First-principles data

GGA-PBEsol predicts that a neutral Al-on-Ga antisite defect in GaAl2 in C2/c (36-atom cell, Ga-rich) has a defect formation energy of -0.08 eV. PBE+D3(BJ) predicts that a sheet of HfSnS2Te2 in Pm (2 layers) (remark: doubtful) has a workfunction of 5.37 eV. GGA-PBEsol predicts that the (111) surface of Mg2Pb in Fm-3m (4.0 Å film) has a surface energy σ of 0.53 J/m². r²SCAN predicts that the (1 0 0) facet of HfO2 (hafnium oxide) in C2/m (18.9 Å film) has a surface energy σ of 1.88 J/m². GGA-PBEsol gives Si-site B (site 2 of 2) in GeSi3O8 in C2 (1 in 6) a calculated width of the largest electronic gap close to E_F of 4.441 eV and a calculated electronic gap between occupied and empty levels of 0.151 eV. LDA gives Zn-site Al (site 1 of 2) in MgZnO2 in Ama2 (1 in 8) (remark: doubtful: it includes the strain energy of another functional's geometry) an energy of substitution of -2.75 eV. HSEsol gives a neutral O interstitial in rhombohedral BaTiO3 in R3m (35-atom cell) a calculated width of the largest electronic gap close to E_F of 3.797 eV and a calculated electronic gap between occupied and empty levels of 3.797 eV. Measurements on undoped BaTiO3 (tetragonal, P4mm) find a band gap of 3.26 eV (298 K). MACE-MPA-0 (machine-learned potential) predicts that a neutral Nb interstitial in Y2TaNbO8 in C2 (24-atom cell, from the pure elements) has a defect formation energy of 3.98 eV.